First-principles data

I4/mmm VNi3(001) on P4/nmm PbClF(001) / r2SCAN+rVV10 (remark: this method failed a lab check: work of separation) / work of separation 1.04 J/m²
CoAl(110) on YB-ended YB2(11−21) (aluminium diboride structure) / r2SCAN+rVV10 / work of separation 3.45 J/m² / work of adhesion (at most twice the metal's surface energy) 3.45 J/m² / contact angle 73 degrees / spacing 1.38 Å
orthorhombic AuSn₄(010) on top of tetragonal Mo₂N(001) / r2SCAN+rVV10 / work of separation 1.91 J/m² / shortest distance across 2.46 Å / contact potential 0.70 eV
rhombohedral Y₂C(0001) on top of rhombohedral Bi₂Te₃(0001) / r2SCAN+rVV10 (remark: this method failed a lab check: work of separation) / work of separation 1.93 J/m²
P63/mmc InSe(0001) on C2/c SrSiO3(11-1) / r2SCAN+rVV10 / work of separation 0.26 J/m² / shortest distance across 2.23 Å / interface dipole 0.27 eV
P6/mmm La10Si8O3(10-10) on R-3m Sr3P2O8(0001) / r2SCAN+rVV10 (remark: this method failed a lab check: work of separation) / work of separation 0.96 J/m²
rhombohedral LaCuO₂(112̄0) on top of hexagonal CdS(101̄0) / r2SCAN+rVV10 / work of separation 0.74 J/m² / shortest distance across 2.28 Å / interface dipole -1.85 eV
R-3m Sb2Te3(0001) on P21/m V2O5(001) / r2SCAN+rVV10 / work of separation 0.40 J/m² / shortest distance across 2.96 Å / interface dipole -2.72 eV
NiAl(110) on fluorite-structured BaF₂(110) / r2SCAN+rVV10 (remark: this method failed a lab check: a work of adhesion's change between two substrates) / work of separation 0.51 J/m² / work of adhesion (at most twice the metal's surface energy) 0.51 J/m² / contact angle 138 degrees
CsCl-type HoRh(111) on top of rhombohedral Zr₃O(0001) / r2SCAN+rVV10 / work of separation 3.69 J/m² / shortest distance across 2.47 Å / contact potential -0.35 eV
tetragonal MoSi₂(001) on top of rhombohedral NaInSe₂(101̄4) / r2SCAN+rVV10 (remark: this method failed a lab check: work of separation) / work of separation 0.84 J/m²
orthorhombic Ni₃B(010) on top of trigonal HfSe₂(0001) / r2SCAN+rVV10 (remark: this method failed a lab check: work of separation) / work of separation 1.53 J/m²
Ni(001) on BN(0001) (layered boron nitride type) / r2SCAN+rVV10 (remark: this method failed its lab check) / work of separation 0.47 J/m² / work of adhesion (at most twice the metal's surface energy) 0.47 J/m² / contact angle 147 degrees [experimental value: Ni on BN (cubic): work of adhesion 0.465 J/m² (polycrystal, liquid metal, high pressure high temperature contact, from solidified droplets, wetting angle)]
orthorhombic Mo₂C(010) on top of cubic CoSi(111) / r2SCAN+rVV10 / work of separation 4.40 J/m² / shortest distance across 1.89 Å / contact potential -0.65 eV
H-phase Ti₂AlN(0001) on top of cubic SrMg(111) / r2SCAN+rVV10 / work of separation 2.41 J/m² / shortest distance across 2.92 Å / contact potential 1.88 eV
tetragonal NbRu(101) on top of cubic LaMg₂(110) / r2SCAN+rVV10 / work of separation 2.72 J/m² / shortest distance across 2.67 Å / contact potential 0.74 eV
cubic VN(100) on top of cubic Cu₃Au(100) / r2SCAN+rVV10 / work of separation 2.05 J/m² / shortest distance across 1.95 Å / contact potential -0.99 eV
Au(001) on V-terminated aluminium diboride-structured VB₂(0001) / r2SCAN+rVV10 / work of separation 4.00 J/m² / work of adhesion (at most twice the metal's surface energy) 2.79 J/m² / contact angle 0 degrees / spacing 2.08 Å
Fm-3m GeTe(110) on P212121 BaSiO3(001) / r2SCAN+rVV10 / work of separation 0.44 J/m² / shortest distance across 1.95 Å / interface dipole 1.87 eV
P4/ncc Sr3SiO5(101) on F-43m InSb(110) / r2SCAN+rVV10 / work of separation 0.71 J/m² / shortest distance across 2.12 Å / interface dipole -1.56 eV
tetragonal Hf₃Ge₂(100) on top of orthorhombic Ta₃I₇(001) / r2SCAN+rVV10 (remark: this method failed a lab check: work of separation) / work of separation 0.93 J/m²
cubic MgAu(100) on top of trirutile ZnSb₂O₆(100) / r2SCAN+rVV10 (remark: this method failed a lab check: work of separation) / work of separation 2.96 J/m²
Pb(001) on Si-ended W5Si3(110) (W5Si3 structure) / r2SCAN+rVV10 / work of separation 1.14 J/m² / work of adhesion (at most twice the metal's surface energy) 0.93 J/m² / contact angle 0 degrees / spacing 2.08 Å
orthorhombic LiB₃O₅(100) on top of rhombohedral RbHoS₂(101̄4) / r2SCAN+rVV10 / work of separation 0.54 J/m² / shortest distance across 2.23 Å / interface dipole -1.41 eV
orthorhombic LaOS(201) on top of NaCl-type NaI(100) / r2SCAN+rVV10 / work of separation 0.41 J/m² / shortest distance across 2.28 Å / interface dipole -0.13 eV
Bi(0001) on Sr-terminated cubic perovskite-structured SrMoO₃(001) / r2SCAN+rVV10 / work of separation 0.71 J/m² / work of adhesion (at most twice the metal's surface energy) 0.62 J/m² / contact angle 0 degrees
P63/mmc GaS(0001) on Pnma Sr2Si(100) / r2SCAN+rVV10 / work of separation 0.50 J/m² / shortest distance across 3.03 Å / interface dipole 1.76 eV
hexagonal Ta₄AlC₃(0001) on top of cubic LaTe(100) / r2SCAN+rVV10 / work of separation 1.99 J/m² / shortest distance across 2.87 Å / contact potential 2.18 eV
TiN(001) on zircon-structured ZrSiO₄(101) / r2SCAN+rVV10 (remark: this method failed a lab check: a work of adhesion's change between two substrates) / work of separation 1.24 J/m² / work of adhesion (at most twice the metal's surface energy) 1.24 J/m² / contact angle 108 degrees
Pb(001) on Ti-ended Ti3SiC2(0001) (312 MAX structure) / r2SCAN+rVV10 / work of separation 2.54 J/m² / work of adhesion (at most twice the metal's surface energy) 0.93 J/m² / contact angle 0 degrees / spacing 2.41 Å
orthorhombic Ge₂ON₂(110) on top of orthorhombic LaRhO₃(110) / r2SCAN+rVV10 / work of separation 2.30 J/m² / shortest distance across 1.80 Å / interface dipole 2.44 eV
anti-ThCr2Si2-type La₂BiO₂(101) on top of rhombohedral InF₃(011̄2) / r2SCAN+rVV10 (remark: this method failed a lab check: work of separation) / work of separation 2.39 J/m²